Calculated properties

* AcSF [P4/nmm, tetragonal], S antisite on the F site (SF): HSE (remark: further charges may be stable) trap level E$_{t}$ − E$_{v}$ (3+/+) 0.25 eV, trap depth E$_{c}$ − E$_{t}$ (3+/+) 2.67 eV, trap level E$_{t}$ − E$_{v}$ (+/-) 1.26 eV, trap depth E$_{c}$ − E$_{t}$ (+/-) 1.66 eV
* Ba3SiO5 [I4/mcm], Si vacancy: r²SCAN with HSE06 band edges (remark: further charges may be stable) trap level E$_{t}$ − E$_{v}$ (2+/+) 0.57 eV, trap depth E$_{c}$ − E$_{t}$ (2+/+) 4.45 eV, trap level E$_{t}$ − E$_{v}$ (+/0) 1.30 eV, trap depth E$_{c}$ − E$_{t}$ (+/0) 3.71 eV, trap level E$_{t}$ − E$_{v}$ (0/2-) 1.50 eV, trap depth E$_{c}$ − E$_{t}$ (0/2-) 3.51 eV